| Compound | Symmetry | System | Method | Remark | Result |
|---|---|---|---|---|---|
| the gas-phase ion-pair formation e⁻ + SiMeCl3 → SiCl3⁻ + CH3⁺ + e⁻ | - | - | r²SCAN-D4//ωB97X-D3(BJ) | not checked against measurements | thermodynamic energy threshold E_thr at 0 K 11.13 eV |
| near-interface carbon interstitial in SiO2/4H-SiC(11-20) | - | 0.9 Å into the amorphous SiO2 from interface 1, bonded to 1 C + 2 Si at charge +2, bonded to 1 C + 2 Si at charge -2 | TASK | one site in one model; includes a wider rearrangement of the stack; the defect moves or rebonds away from this site; not converged with the cell's size; the same calculation in HSE06 missed its lab check | position of the -1/-2 charge transition level relative to the valence-band maximum of 4H-SiC 2.62 eV |
| 4H-silicon carbide | P6_3mc, no. 186 | substitutional F on the C site, 4H polytype, charge 0, Cs symmetry | PBEsol at r²SCAN's lattice | - | d(F–Si) at the defect 1.714 angstrom |
| β-Si3N4(0001) surface with 6.0 NH2 and 6.0 NH groups per nm² | - | C atom (in C8H8O2Ru; bonded to O and Ru; one of 2 alike) of the adsorbed product of the step Ru(chd)(CO)3 → Ru(chd)(CO)2* + CO (chd = 1,3-cyclohexadiene), coverage 0.67 per nm² | r²SCAN on r²SCAN+rVV10 geometries | the product may have lower forms | ground-state partial charge on C from Bader analysis 0.90 e; Q_Bader of C (final state, incl. core-hole charge) 0.33 e; core-hole-induced increase in the adsorbate's Bader electron count (overestimates CT) 0.15; CLS_max − CLS_min for C 1s over like atoms (initial state) 0.07 eV |
| clean α-Al2O3(0001) surface | - | Ga atom (in C4H10Ga; bonded to 2 C, and to 2 O of the surface) of reacted GaEt3 (split into C4H10Ga (on Al and O) and C2H5 (on Al)), coverage 0.73 per nm² | r²SCAN ΔSCF on r²SCAN+rVV10 geometries | its lab check passed, but had no case like this; its calibration, in a metal, may not carry over; other products may be lower | Ga 2p3/2 BE (vs. E_vac of the adsorbate-free surface, one-point calibration to experiment) 1123.06 eV |
| amorphous SiO2 with 4.1 OH per nm² | - | band of the twist of CH2 bonded to C and N (2 modes per cell) at the reacting site after the step O-H* + O-Hf(NEtMe)3* → (O)2Hf(NEtMe)2* + HNEtMe (earlier: Hf(NEtMe)4 binds at O-H and loses NEtMe as HNEtMe), 1.5 nm² cell | PBEsol | not checked against measurements; one small patch, and a learned potential made the glass; the product may have lower forms; rough, from few k-points | IIR per cell (in-plane, x + y) 10 km/mol |
| amorphous In-Ga-O with In:Ga = 1:1 | - | In atom (neighbours O at 2.09, 2.21, 2.25, 2.33 and 2.35 Å; nearest metal Ga at 3.15 Å; 2.07 Å from the defect) with the most spin in its sphere at an O vacancy (charge +1; the missing O was bonded to 3 In; nearest metals In at 2.0 Å, In at 2.1 Å, In at 2.5 Å, Ga at 3.4 Å and In at 3.4 Å) | r²SCAN | a learned potential made the glass; this form is never the stable one in HSE06 | atomic s spin population ρs in the PAW sphere 0.129 electrons; p component of the local spin magnetization in the PAW sphere 0.083 electrons; net spin of d character in the atom's projector augmented-wave sphere 0.004 electrons |
| the gas-phase dissociation BCl2(NCO) → BCl(NCO) + Cl | - | - | PBE0-D3(BJ)//ωB97X-D3(BJ) | not checked against measurements | energy required to break the bond at T = 0 K 5.00 eV |
| ZrSi | Cmcm | Zr-Si divacancy | RPBE + transition-state theory with r²SCAN vibrations | the same calculation in r2SCAN missed its lab check on diffusion in compounds | log10(D_defect,a / cm² s⁻¹) at 300 °C -18.2 |
| IGZO | P2/m, no. 10 | substitutional N on the O site adjacent to the O vacancy, Ga and Zn ordered in rows, charge +1, Cs symmetry, atom: the defect's N, with 2 Ga and 2 Zn as neighbours | r²SCAN | - | largest principal self-force constant with all other atoms frozen 29.9 eV/Å²; on-site force constant along the intermediate principal axis (all other atoms fixed) 13.8 eV/Å²; minimum principal value of the onsite force-constant tensor Φii (all other atoms clamped) 13.4 eV/Å² |
| AlMe3 adsorbed on bare Cu2O(111) | - | coverage 0.81 per nm², intact | HSE06-D3//r²SCAN+rVV10 | not checked against measurements; counts from the monomer, though the vapour can be largely dimers; at best metastable, as a reacted form is lower in r2SCAN+rVV10 | adsorbate binding energy Eb (more negative = stronger binding) -2.68 eV |
| single WS2 sheet | - | recoil ejection of S from the surface, kick along the outward normal to the S atom, which has 3 S-W bonds to the surface and is outermost, 1.39 nm² cell at 0 K | HSE06 on r²SCAN geometries | not checked against measurements | E_removal (neutral S to infinite separation, unrelaxed) 6.37 eV |
| vacuum-separated ZrO2 (112) slab containing 8 cation planes and constructed from the tetragonal structure (space group P42/nmc) | - | indexed on a 3.6 × 3.6 × 5.2 Å cell, with 1 NH3 taken up on each face per 37 Å² cell | LDA on r²SCAN+rVV10 geometries | not checked against measurements | ΔE_bulk of the parent phase relative to the m-phase (P21/c) 54.7 meV per cation |
| gas-phase dissociative ionization e⁻ + GeMe4 → GeMe3 + CH3⁺ + 2 e⁻ | - | - | r²SCAN-D4//ωB97X-D3(BJ) | not checked against measurements | thermodynamic energy threshold E_thr at 0 K 13.32 eV |
| gas-phase reaction InH2(SMe) → InH2 + SMe | - | - | r²SCAN-D4//PBE0-D3(BJ) | not checked against measurements | bond dissociation enthalpy at 298 K 292.6 kJ mol⁻¹ |
| HZO | Pc, no. 7 | substitutional Cu on the Hf site, polar orthorhombic phase, Hf and Zr in alternate (001) planes, charge -1, spin 1, about C1 symmetry, nucleus: Cu with 5 O at 1.93 to 2.09 Å, part of the defect and with the most spin | HSE06 | transition-metal guests' couplings missed their lab check; the orbital term is left out, and may be large | b(⁶³Cu) in A∥ = a + 2b 21.0 MHz |
| gas-phase dissociative electron attachment e⁻ + GaMe2(tBu) → GaMe(tBu) + CH3⁻ | - | - | B2GP-PLYP-D3(BJ)//ωB97X-D3(BJ) | not checked against measurements | thermodynamic energy threshold E_thr at 0 K 3.17 eV |
| dissociative electron capture by gaseous OsO2Cl to give OsO2 + Cl⁻ | - | - | ωB97M-V//ωB97X-D3(BJ) | not checked against measurements | thermodynamic energy threshold E_thr at 0 K 0.50 eV |
| amorphous 1:1:4 indium-gallium-zinc oxide | - | O atom (of a hydroxyl; neighbours Zn at 2.04 Å (which has 5 O), Zn at 2.05 Å (4 O), In at 2.14 Å (5 O); H at 0.991 Å; 0.99 Å from the defect) at interstitial H (charge +1; as a hydroxyl; nearest metals In at 2.5 Å, Zn at 2.5 Å, Zn at 2.5 Å, Zn at 2.7 Å and In at 2.8 Å), 1 eV broadening, energy scale calibrated to ZnO's measured peak | LAK with a full core hole on r²SCAN geometries | such values missed their lab check; a learned potential made the glass; includes a lasting rearrangement of the glass | oxygen K-edge XAS onset (0.25 Mb cross-section threshold) 533.85 eV; O K-edge XAS intensity-weighted average energy (IWAE, 528–548 eV) 539.59 eV; photon energy of the 1st of 2 absorption maxima at the oxygen K edge 537.3 eV; absorption peak position E_peak at the O K edge (peak 2 of 2) 539.0 eV |
| clean Si(001)-2×1 | - | band of the scissor of SiH2 bonded to C and Ge (one mode per cell) at the reacting site after the step SiH3CH3(g) → SiH2CH3* + H* (at neighbouring atoms of two dimers in one row (bare Ge and bare Ge)), 2.4 nm² cell | r²SCAN+rVV10 | not checked against measurements; this method's intensities are noisy on Si and Ge, and weak ones by twofold or more; the product may have lower forms | infrared intensity I⊥ (per cell, field perpendicular to the surface plane) 16 km/mol |
| bare Mo(110) | - | MoO2Cl2 adsorbed on a full inhibitor layer of methanethiol (bound by MeSH → CH3S* + ½ H2; 7.8 per nm²), less one molecule per cell,, 1.54 nm² cell, gas at 10 Pa | transition-state theory on optB88-vdW//r²SCAN+rVV10 | not checked against measurements; the inhibitors move aside, over an unknown barrier; with estimated vibrations | log10 θeq of the intact molecule at 400 °C, neglecting reactions 0.0 |
| Ti-substituted Pca2₁ ZrO2, 3.12% of cation sites | - | stress-free, one quasi-random Zr31TiO64 cell, lowest unconstrained path found for polarization reversal in 32 formula units | LDA | not checked against measurements; its saddle is one of uniform reversal | barrier height for polarization switching 34.4 meV per formula unit |
| unpassivated monoclinic HfO2(-111) surface | - | reaction MoCl5 → MoCl4* + Cl* (dissociative adsorption), 1.31 nm² cell | r²SCAN+rVV10 | not checked against measurements | ΔE_ads before reaction (negative if bound) -3.59 eV; energy of the product relative to the separated reactants -3.83 eV |
| gas-phase reaction VO(OMe)3 → VO(OMe)2 + OMe | - | - | ωB97M(2)//PBE0-D3(BJ) | not checked against measurements | bond dissociation enthalpy at 298 K 377.1 kJ mol⁻¹ |